formula & system & functional & remark & result \\
\hline
CHNCH* → HCN* + CH* on Al/Ir-terminated IrAl(110) & - & RPBE//rev-vdW-DF2 & - & activation energy from the adsorbed reactant 1.55 eV \\
bare (110) face of tungsten & tetrakis(dimethylamido)hafnium adsorbed on a full inhibitor layer of trimethylamine (bound by NMe3 → C3H8N* + ½ H2; 3.4 per nm²), 1.48 nm² periodic slab, gas held at 10 Pa & transition-state theory on r2SCAN+rVV10 & not checked against measurements; with estimated vibrations & log10 θ$_{eq}$ of the intact molecule at 250 °C, neglecting reactions -8.8 \\